DFT results

Formula	Symmetry	Functional	Remark	Formation energy referenced to the P21/m phases of Ga2PAs and Al2PAs [meV per atom]
AlGa3P2As2	P-1	DFT-LDA	doubtful: it includes the strain energy of another functional's geometry	-5.266